1. a single Cu adatom at a close-packed step, with Ge in every second site of its edge, of Cu(100): RPBE (remark: the same calculation in r2SCAN+rVV10 missed its lab check on barriers; the added element's arrangement is assumed) activation energy for adatom hopping on the upper terrace 0.515 eV, migration barrier along the step bottom, by hopping 0.322 eV, energy barrier for an adatom at the upper step edge to hop down to the lower terrace 0.570 eV, Schwoebel barrier for hopping over the step edge (descent saddle less terrace saddle) 0.123 eV, activation energy for step descent via the exchange mechanism, starting at the upper edge 0.287 eV, ΔEES for the exchange mechanism, ETS(descent) − ETS(terrace) -0.161 eV